Compound & Case & Functional & Remark & Core-level Ga 2p3/2 binding-energy shift (relative to the substrate's own line) [eV] & Initial-state part of the Ga 2p3/2 shift (relative to the substrate's own line) [eV] & Final-state (screening) part of the Ga 2p3/2 shift (relative to the substrate's own line) [eV] \\
\hline
bare GaAs(110) & Ga atom (bonded to 3 C, and to As of the surface) of intact adsorbed GaEt3, coverage 0.74 per nm² & r²SCAN ΔSCF on r²SCAN+rVV10 geometries & its lab check passed, but had no case like this; at best metastable, as a reacted form is lower & -0.97 & -1.60 & 0.63 \\
bare β-Ga2O3(010) & Ga atom (in C4H10Ga; bonded to 2 C, and to 2 O of the surface) of reacted GaEt3 (split into C4H10Ga (on O) and C2H5 (on Ga)), coverage 0.73 per nm² & r²SCAN ΔSCF on r²SCAN+rVV10 geometries & its lab check passed, but had no case like this; the surface is metastable, as it has a lower form; other products may be lower & -0.23 & 0.14 & -0.37 \\